bare TaN(100), cubic phase, distorted, reaction butanal → C4H7O* + H* (by C-H scission, on the surface's metal atoms), 1.54 nm² cell | RPBE//r²SCAN+rVV10 (remark: r2SCAN+rVV10 missed its lab check on barriers; a bond of the adsorbed molecule is much longer than in the gas; a lower path may exist; a structure isn't fully relaxed; its electronic state is in doubt; the ideal slab's distortion is peculiar to this cell) | activation barrier (from the adsorbed state): 1.04 eV
Cl-terminated monoclinic HfO2(-111) (2.3 terminal and 6.9 bridging Cl nm⁻²), reaction Cl* + HfCp(NMe2)3 → NMe2* + Hf(C5H5)Cl(NMe2)2 (HfCp(NMe2)3 = (cyclopentadienyl)tris(dimethylamido)hafnium), 1.31 nm² cell | HSE06-D3(BJ)//r²SCAN+rVV10 (remark: r2SCAN+rVV10 missed its lab check on barriers; includes the strain of a crowded layer) | activation barrier (from the adsorbed state): 2.05 eV | transition-state energy (relative to the separated reactants): 1.12 eV
bare Cu(110), reaction [C6H6N]* + MoCl5 → Cl* + [C6H6N]MoCl4* at a full inhibitor layer of aniline (bound by aniline → C6H6N* + ½ H2; 3.7 per nm²), 1.08 nm² cell | rev-vdW-DF2//r²SCAN+rVV10 (remark: not checked against measurements; a lower path may exist; an unconfirmed saddle; the adsorbed precursor is ionized, so this holds only at about one per cell) | activation barrier (from the adsorbed state): 0.95 eV
clean TiN(100) surface, reaction NiCp2 → Ni(C5H5)* + C5H5* (NiCp2 = bis(cyclopentadienyl)nickel), 1.16 nm² cell | optB88-vdW//r²SCAN+rVV10 (remark: r2SCAN+rVV10 missed its lab check on barriers; from a constrained structure, not a true saddle; the adsorbed molecule has a nearly broken bond) | activation barrier (from the adsorbed state): 0.41 eV
methylated amorphous SiO2 (a model of SiOCH), with 2.8 Si-CH3 and 1.4 OH per nm², reaction O-[C3H9Si]* + Cu(hfac)2 → O-Cu(hfac)* + [C3H9Si]hfac (Cu(hfac)2 = bis(hexafluoroacetylacetonato)copper) at a full inhibitor layer of (dimethylamino)trimethylsilane (bound by SiMe3(NMe2) + H* → SiC3H9* + C2H7N; 0.7 per nm²), 1.45 nm² cell | optB88-vdW//r²SCAN+rVV10 (remark: not checked against measurements; an unconfirmed saddle; crowded by its periodic images; one patch of a glass that a learned potential made; the slab may have a lower form) | activation barrier (from the adsorbed state): 2.07 eV
Ge(100)-(2×1), with one H on each dimer atom, reaction Ge-H* + MoF6 → Ge-MoF5* + HF, 1.28 nm² cell | rev-vdW-DF2//r²SCAN+rVV10 (remark: r2SCAN+rVV10 missed its lab check on barriers; an electron probably moves on adsorption; the path was followed in a higher electronic state) | activation barrier (from the adsorbed state): 1.46 eV
clean (110) surface of molybdenum, reaction C6H5* + H2 → C6H6 + H* at a full inhibitor layer of C6H6 (bound by C6H6 → C6H5* + ½ H2; 2.6 per nm²), 1.54 nm² cell | r²SCAN+rVV10 (remark: this method missed its lab check on layers' densities and losses; a lower path may exist) | activation barrier (from the adsorbed state): 0.53 eV | transition-state energy (relative to the separated reactants): 0.44 eV | largest barrier from a minimum on the path itself: 1.02 eV
clean (111) surface of rhodium, reaction C4H9S* → C4H8 + SH* at a full inhibitor layer of butanethiol (bound by BuSH → C4H9S* + ½ H2; 7.0 per nm²), 0.99 nm² cell | rev-vdW-DF2//r²SCAN+rVV10 (remark: r2SCAN+rVV10 missed its lab check on layers' densities and losses; a higher saddle may lie on the way; a lower path may exist; its electronic state is in doubt; r2SCAN+rVV10's magnetism here may be an artefact) | activation barrier: 2.28 eV
H-terminated Ru(0001) with one H atom in every fcc hollow, reaction Hf(NMe2)4 → HfC8H24N4(H)* (in which its N bonds to the surface's H, with what it took from the surface in brackets; Hf(NMe2)4 = tetrakis(dimethylamido)hafnium), 1.01 nm² cell | r²SCAN+rVV10 (remark: this method missed its lab check on barriers) | activation barrier (from the adsorbed state): 0.66 eV | transition-state energy (relative to the separated reactants): -0.50 eV
disordered RuO2 layer on Ru(0001), with 3.8 OH per nm² (a model of ruthenium's native oxide), reaction Mo(NtBu)2(NMe2)2 → C12H29MoN4* + H* (by C-H scission; Mo(NtBu)2(NMe2)2 = bis(tert-butylimido)bis(dimethylamido)molybdenum), 1.57 nm² cell | RPBE//r²SCAN+rVV10 (remark: r2SCAN+rVV10 missed its lab check on barriers; includes a change of the surface's moments; its electronic state is in doubt; one patch of a glass that a learned potential made) | activation barrier (from the adsorbed state): 1.48 eV
a-Si3N4 with 4.3 F/nm² and 4.3 NH/nm², reaction N-H* + Ru(PhEt)(Et-chd) → N-Ru(PhEt)(Et-chd·H)* (Ru(PhEt)(Et-chd) = (1-ethyl-1,4-cyclohexadiene)(ethylbenzene)ruthenium), 1.16 nm² cell | rev-vdW-DF2//r²SCAN+rVV10 (remark: r2SCAN+rVV10 missed its lab check on barriers; a lower path may exist; crowded by its periodic images; its edge-sharing tetrahedra may be unusually reactive; one patch of a glass that a learned potential made; the saddle may be that of another motion; the slab has a lower form) | activation barrier (from the adsorbed state): 1.64 eV
La2O3(0001) (hexagonal, hydroxylated, 10.0 OH/nm²), reaction Hf(NMe2)4 → Hf(NMe2)3* + NMe2* (Hf(NMe2)4 = tetrakis(dimethylamido)hafnium), 1.20 nm² cell | HSE06-D3(BJ)//r²SCAN+rVV10 (remark: r2SCAN+rVV10 missed its lab check on barriers; a lower path may exist; includes a rearrangement of the surface; the slab has a lower form; the surface has many forms, and lower ones may exist) | activation barrier (from the adsorbed state): 1.22 eV
amorphous MoO3 with 4.1 OH per nm² (a model of molybdenum's native oxide), reaction Hf(MeCp)2Me2 → Hf(MeCp)2Me* + Me* (Hf(MeCp)2Me2 = dimethylbis(methylcyclopentadienyl)hafnium), 1.46 nm² cell | rev-vdW-DF2//r²SCAN+rVV10 (remark: r2SCAN+rVV10 missed its lab check on barriers; from a constrained structure, not a true saddle; one patch of a glass that a learned potential made) | activation barrier (from the adsorbed state): 0.82 eV | transition-state energy (relative to the separated reactants): 0.02 eV
hydroxylated monoclinic ZrO2(-111), with 4.5 bridging OH per nm², carrying the product of O-H* + MoO2(acac)2 → O-MoO2(acac)* + Hacac, reaction MoO2(acac)* + H2 → MoHO2* + Hacac, 1.33 nm² cell | r²SCAN+rVV10 (remark: not checked against measurements) | activation barrier (from the adsorbed state): 1.51 eV | transition-state energy (relative to the separated reactants): 1.33 eV | reaction energy (from the separated reactants to the adsorbed products): 0.75 eV | reaction energy (from the separated reactants to the separated products): 1.62 eV | desorption energy of the gaseous product: 0.87 eV
Si(100)-(2×1), with one OH and one H on each dimer, and every OH on the same side of the row, reaction Ru(tmm)(CO)3 → Ru(tmm)(CO)2* + CO (Ru(tmm)(CO)3 = tricarbonyl(trimethylenemethane)ruthenium), 1.18 nm² cell | HSE06-D3(BJ)//r²SCAN+rVV10 (remark: r2SCAN+rVV10 missed its lab check on barriers) | activation barrier (from the adsorbed state): 1.77 eV | transition-state energy (relative to the separated reactants): 1.15 eV
amorphous Ta2O5 with 4.7 OH per nm², carrying the product of Ru(PhEt)(Et-chd) → RuC8H12* + C8H10* (and then C8H10 leaves to the gas), reaction Ru(Et-chd)* + H2 → Ru(H2)* + Et-chd (with the co-reactant's H-H bond parted), 1.27 nm² cell | HSE06-D3(BJ)//r²SCAN+rVV10 (remark: not checked against measurements; a barrierless path may exist; a higher saddle may lie on the way; a lower path may exist; includes a rearrangement of the surface; one patch of a glass that a learned potential made; the precursor's own reaction is doubtful; the slab has a lower form) | activation barrier (from the adsorbed state): 1.33 eV